DFT results

Compound, Symmetry, Case, Theory, Result
AuPt2, P-3m1, "(0001)-oriented surface, sites: 1", "RPA, on RPBE's structures", adsorption energy of H in the RPA -0.48 eV
Ca2Pd2Sb, C2/c, (11-1) surface, "RPA, on RPBE's structures", adsorption energy of H in the RPA -0.45 eV
AgZr5Sb3, P6_3/mcm, "(10-10)-oriented surface, sites: 1", "RPA, on RPBE's structures", adsorption energy of H in the RPA -1.09 eV
TiMoB, Cmcm, "(010) surface, sites: 1", "RPA, on RPBE's structures", adsorption energy of H in the RPA -0.72 eV
Ti4O5, I4/m, "(001)-oriented surface, sites: 1", "RPA, on RPBE's structures", adsorption energy of H in the RPA -0.08 eV
AuPdPr, C2/m, (001)-oriented surface, "RPA, on RPBE's structures", adsorption energy of H in the RPA -0.09 eV; adsorption energy of CO in the RPA -0.34 eV; adsorption energy of H less that of CO in the RPA 0.26 eV
Ga4Ni3Li, R-3m, "(11-20)-oriented surface, sites: 1", "RPA, on RPBE's structures", adsorption energy of H in the RPA -0.13 eV
Pd2Mg, Pnma, (010)-oriented surface, "RPA, on RPBE's structures", adsorption energy of H in the RPA -0.39 eV; adsorption energy of CO in the RPA -1.19 eV; adsorption energy of H less that of CO in the RPA 0.80 eV